Simulation summary

Formula & Case & Method & Remark & Ti 2p3/2 BE shift from the substrate line (initial-state part only) [eV] \\
\hline
hydroxylated anatase TiO2(001), with 4.7 terminal OH per nm² & Ti atom (in Cl3Ti; bonded to 3 Cl, and to 2 O of the surface) of the adsorbed product of the step O-H* + TiCl4 → O-TiCl3* + HCl, coverage 0.78 per nm² & r²SCAN ΔSCF on r²SCAN+rVV10 geometries & its lab check passed, but had no case like this; the real surface's full reconstruction is left out; the product may have lower forms; less sure for a transition metal in a compound & -0.40 \\